Computed values

- hexagonal HfV2N3 in P-6m2, hexagonal: PBEsol+DMFT maximum long-time d-shell magnetic moment in the paramagnetic phase 0.126 μB, max. instantaneous d moment 1.696 μB, m*/m_band 1.190